Simulation summary

* unimolecular decomposition of TeCl(SH)(g) to Te(SH)(g) and Cl(g): r2SCAN-D4//ωB97X-D3(BJ) (remark: not checked against measurements) bond strength (BDE, 0 K) 2.59 eV
* intermetallic Al3Ni (space group Pnma), N_i: RPBE + defect scattering theory (remark: not checked against measurements) average residual resistivity per at.% over crystal directions, dilute limit 28.0 μΩ cm per at.%